{"compound": "α-quartz SiO2", "space_group": "P3221", "system": "Sn on Si's site next to interstitial H, charge 0, spin 1/2, about C1 symmetry, nucleus: O with 2 Si at 1.62 Å, 2.97 Å from the atom with the most spin", "method": "HSE06 hybrid DFT", "smallest-magnitude principal value of the ¹⁷O hyperfine tensor [MHz]": -47.4, "¹⁷O A-tensor eigenvalue of intermediate magnitude [MHz]": -47.6, "oxygen-17 hyperfine interaction tensor eigenvalue farthest from zero [MHz]": -67.8, "core correction A_1c to the ¹⁷O Fermi-contact hyperfine coupling [MHz]": 4.53}
{"compound": "wurtzite ZnO", "space_group": "P6_3mc", "system": "In_Zn–V_Zn complex, charge 0, spin 1/2, about C1 symmetry, nucleus: O with 4 Zn at 1.96 to 1.99 Å, 3.01 Å from the atom with the most spin", "method": "HSE06 hybrid DFT", "smallest-magnitude principal value of the ¹⁷O hyperfine tensor [MHz]": 1.43, "¹⁷O A-tensor eigenvalue of intermediate magnitude [MHz]": 1.49, "oxygen-17 hyperfine interaction tensor eigenvalue farthest from zero [MHz]": -15.5, "core correction A_1c to the ¹⁷O Fermi-contact hyperfine coupling [MHz]": 4.71}
{"compound": "β-Ga2O3", "system": "Si_Ga–O_i complex, charge 0, spin 1/2, on the Ga site with 4 O at a mean 1.84 Å, about C1 symmetry, nucleus: O with 3 Ga at 1.81 to 1.94 Å, 4.43 Å from the atom with the most spin", "method": "HSE06 hybrid DFT", "remark": "this charge is never the stable one", "smallest-magnitude principal value of the ¹⁷O hyperfine tensor [MHz]": -8.21, "¹⁷O A-tensor eigenvalue of intermediate magnitude [MHz]": -8.29, "oxygen-17 hyperfine interaction tensor eigenvalue farthest from zero [MHz]": -17.3, "core correction A_1c to the ¹⁷O Fermi-contact hyperfine coupling [MHz]": 2.23}
{"compound": "alpha-Al2O3", "system": "Ga_Al, charge +1, spin 1/2, about C1 symmetry, nucleus: O with 3 Al at 1.85 to 2.03 Å, with the most spin", "method": "HSE06 hybrid DFT", "smallest-magnitude principal value of the ¹⁷O hyperfine tensor [MHz]": 45.6, "¹⁷O A-tensor eigenvalue of intermediate magnitude [MHz]": 45.9, "oxygen-17 hyperfine interaction tensor eigenvalue farthest from zero [MHz]": -238, "core correction A_1c to the ¹⁷O Fermi-contact hyperfine coupling [MHz]": 79.6}
{"compound": "ferroelectric orthorhombic HfO2", "system": "V_Hf–V_O complex, charge -1, spin 1/2, on the O site with 3 Hf at a mean 2.10 Å, about C1 symmetry, nucleus: O with 3 Hf at 2.06 to 2.21 Å and 1 O at 2.22 Å, 2.22 Å from the atom with the most spin", "method": "HSE06 hybrid DFT", "remark": "this charge is never the stable one; the electron may be partly the host's own", "smallest-magnitude principal value of the ¹⁷O hyperfine tensor [MHz]": -8.66, "¹⁷O A-tensor eigenvalue of intermediate magnitude [MHz]": -8.98, "oxygen-17 hyperfine interaction tensor eigenvalue farthest from zero [MHz]": -146, "core correction A_1c to the ¹⁷O Fermi-contact hyperfine coupling [MHz]": 39.0}
{"compound": "InGaZnO4", "space_group": "P2/m", "system": "Ir_Ga, Ga and Zn ordered in rows, charge +1, spin 1/2, about Cs symmetry, nucleus: O with 1 Ga at 1.89 Å, 1 Ir at 1.94 Å and 1 Zn at 2.06 Å, 1.94 Å from the atom with the most spin, mean of 2 alike", "method": "HSE06 hybrid DFT", "smallest-magnitude principal value of the ¹⁷O hyperfine tensor [MHz]": -28.2, "¹⁷O A-tensor eigenvalue of intermediate magnitude [MHz]": -32.5, "oxygen-17 hyperfine interaction tensor eigenvalue farthest from zero [MHz]": -74.5, "core correction A_1c to the ¹⁷O Fermi-contact hyperfine coupling [MHz]": 9.65}
{"compound": "tetragonal GeO2", "system": "V_Ge, charge -1, spin 1/2, about Cs symmetry, nucleus: O with 1 O at 1.33 Å, part of the defect and with the most spin", "method": "HSE06 hybrid DFT", "remark": "the state is in doubt", "smallest-magnitude principal value of the ¹⁷O hyperfine tensor [MHz]": 75.1, "¹⁷O A-tensor eigenvalue of intermediate magnitude [MHz]": 77.9, "oxygen-17 hyperfine interaction tensor eigenvalue farthest from zero [MHz]": -322, "core correction A_1c to the ¹⁷O Fermi-contact hyperfine coupling [MHz]": 113}
{"compound": "m-ZrO2", "system": "C_i, charge +1, spin 1/2, about C1 symmetry, nucleus: O with 1 C at 1.40 Å and 3 Zr at 2.19 to 2.41 Å, 1.4 Å from the atom with the most spin", "method": "HSE06 hybrid DFT", "remark": "this charge is never the stable one", "smallest-magnitude principal value of the ¹⁷O hyperfine tensor [MHz]": -0.72, "¹⁷O A-tensor eigenvalue of intermediate magnitude [MHz]": -2.16, "oxygen-17 hyperfine interaction tensor eigenvalue farthest from zero [MHz]": -47.8, "core correction A_1c to the ¹⁷O Fermi-contact hyperfine coupling [MHz]": 10.8}
{"compound": "bixbyite In2O3", "system": "V_In, charge 0, spin 1/2, on the In site with 6 O at a mean 2.19 Å, about C2 symmetry, nucleus: O with 1 O at 1.31 Å and 1 In at 2.47 Å, with the most spin, mean of 2 alike", "method": "HSE06 hybrid DFT", "smallest-magnitude principal value of the ¹⁷O hyperfine tensor [MHz]": 32.5, "¹⁷O A-tensor eigenvalue of intermediate magnitude [MHz]": 37.8, "oxygen-17 hyperfine interaction tensor eigenvalue farthest from zero [MHz]": -217, "core correction A_1c to the ¹⁷O Fermi-contact hyperfine coupling [MHz]": 70.1}
{"compound": "anatase TiO2", "space_group": "I41/amd", "system": "N on O's site, charge +2, spin 1/2, about Cs symmetry, nucleus: O with 3 Ti at 1.90 to 1.98 Å, 2.69 Å from the atom with the most spin, mean of 2 alike", "method": "HSE06 hybrid DFT", "remark": "this charge is never the stable one", "smallest-magnitude principal value of the ¹⁷O hyperfine tensor [MHz]": -1.62, "¹⁷O A-tensor eigenvalue of intermediate magnitude [MHz]": -2.15, "oxygen-17 hyperfine interaction tensor eigenvalue farthest from zero [MHz]": -10.4, "core correction A_1c to the ¹⁷O Fermi-contact hyperfine coupling [MHz]": 2.11}
{"compound": "tetragonal rutile SnO2", "system": "Fe_Sn, charge -1, spin 5/2, about D2h symmetry, nucleus: O with 2 Sn at 2.03 to 2.04 Å and 1 Fe at 2.04 Å, 2.04 Å from the atom with the most spin, mean of 4 alike", "method": "HSE06 hybrid DFT", "smallest-magnitude principal value of the ¹⁷O hyperfine tensor [MHz]": -8.62, "¹⁷O A-tensor eigenvalue of intermediate magnitude [MHz]": -10.7, "oxygen-17 hyperfine interaction tensor eigenvalue farthest from zero [MHz]": -16.7, "core correction A_1c to the ¹⁷O Fermi-contact hyperfine coupling [MHz]": 2.47}
{"compound": "HfZrO4", "space_group": "Pc", "system": "interstitial O, polar orthorhombic phase, Hf and Zr in alternate (001) planes, charge +1, spin 1/2, about C1 symmetry, nucleus: O with 2 Hf at 2.06 to 2.16 Å and 1 Zr at 2.14 Å, 2.54 Å from the atom with the most spin", "method": "HSE06 hybrid DFT", "remark": "this charge is never the stable one", "smallest-magnitude principal value of the ¹⁷O hyperfine tensor [MHz]": -2.56, "¹⁷O A-tensor eigenvalue of intermediate magnitude [MHz]": -2.71, "oxygen-17 hyperfine interaction tensor eigenvalue farthest from zero [MHz]": -20.6, "core correction A_1c to the ¹⁷O Fermi-contact hyperfine coupling [MHz]": 4.83}